Calculated properties

LaYS<sub>2</sub> (space group P4/mmm) | PBEsol | E<sub>f</sub> -2.16 eV atom⁻¹
IrRhZn<sub>4</sub>Si<sub>2</sub> (space group P-6m2) | HSE06 (remark: doubtful: it includes the strain energy of another functional's geometry) | E<sub>f</sub> -0.52 eV atom⁻¹
Na<sub>2</sub>BaSiTe<sub>4</sub> (space group I-42m) | r2SCAN | E<sub>f</sub> -1.03 eV atom⁻¹
Be<sub>2</sub>ZnCdS<sub>4</sub> (space group Pm) | MACE-MPA-0 (machine-learned potential) | E<sub>f</sub> -0.84 eV atom⁻¹